| crystal | space group | system | theory | result |
|---|---|---|---|---|
| Zr2Cu2Zn | P4/mbm | Li atom occupying a Zn lattice site, 1 in 6 | HSE06 | DOS within ~0.4 eV of EF 0.661 states/eV per atom |
| Au4Ag | I4/m | Zn atom occupying an Ag lattice site, 25% Zn | r²SCAN | DOS within ~0.4 eV of EF 0.275 states/eV per atom |
| MgIn2Ga9 | P4/mmm | neutral In vacancy, 24-atom cell | HSE06 | DOS within ~0.4 eV of EF 0.345 states/eV per atom |
| CaAuZn2Ge | I4mm | neutral Ge-on-Au antisite, 25-atom cell | MGGAC | DOS within ~0.4 eV of EF 0.276 states/eV per atom |
| Au2Cu2Sn | I4mm | neutral Sn-on-Au antisite (10-fold site), 25-atom cell | PBEsol | DOS within ~0.4 eV of EF 0.291 states/eV per atom |
| Ti4TaNbP2 | Amm2 | - | N12 | DOS within ~0.4 eV of EF 0.732 states/eV per atom; mixing energy relative to Ti2TaP and Ti2NbP in the Cmcm structure 0.098 meV/atom |
| Ag2HgGeS2Te2 | Fmm2 | Sb atom occupying a Te lattice site, 1 in 8 | PBEsol | DOS within ~0.4 eV of EF 0.168 states/eV per atom |
| Ti6RhCu | Fmmm | Ag substituting for Cu, 1 in 4 | PBEsol | DOS within ~0.4 eV of EF 1.043 states/eV per atom |